Q: What does RPBE give for Pb migration along the fcc Rh Σ11 (113)[1-10] symmetric tilt GB (remark: the same calculation in r2SCAN missed its lab check)?
A: The migration barrier of the pair of substitutional Pb and a vacancy on Rh sites (along [1-10]) is 1.67 eV and the migration barrier of the pair of substitutional Pb and a vacancy on Rh sites (along [33-2]) is 2.29 eV.